Computed values

PBEsol gives monoclinic Al₂AuAg [#6] (SL with (m, n) = (1, 1)) a density of states within about 0.4 eV of the Fermi energy of 0.228 states/eV per atom. PBEsol predicts that monoclinic TiZrNb₂Si₄ [#6] has a density of states within about 0.4 eV of the Fermi energy of 0.503 states/eV per atom. r²SCAN predicts that tetragonal Fe₂WMoTa₄ [#123] (SL with (m, n) = (2, 2)) (remark: doubtful: differences from other cells or methods may come from unequal k-meshes, smearings or other settings) has a total magnetic moment per atom of 0.3 μB/atom. PET-OMat-S (machine-learned potential) predicts that trigonal Sn₄Ni₂Au₂PdCu [#156] (SL with (m, n) = (1, 1)) has a volume per atom of 19 A^3/atom.